DFT results

Task: estimate the r2SCAN ΔSCF on r2SCAN+rVV10 geometries result for a C atom (in C10H18HfNO; bonded to H, O and 2 C) of the adsorbed product of the step O-Hf(C5H5)(NMe2)2* + iPrOH → O-Hf(C5H5)(NMe2)(OiPr)* + HNMe2 (earlier: HfCp(NMe2)3 binds at O-H and loses NMe2 as HNMe2) on hydroxylated α-cristobalite SiO$_{2}$(101) (single silanols, 4.9 OH/nm²) (adsorbate coverage of 0.61 per nm²) (remark: not checked against measurements; the product may have lower forms).
Answer: core-level C 1s binding-energy shift (relative to C bonded to H, O and 2 C in gaseous iPrOH) -0.37 eV, initial-state part of the C 1s shift (relative to C bonded to H, O and 2 C in gaseous iPrOH) 0.68 eV and final-state (screening) part of the C 1s shift (relative to C bonded to H, O and 2 C in gaseous iPrOH) -1.05 eV